- trigonal Ta3Mo3Al2C4 (space group P-3m1, no. 164), neutral molybdenum vacancy (3-fold site), 48-atom cell: HSE06 DOS near EF (about ±0.4 eV) 0.304 states/eV per atom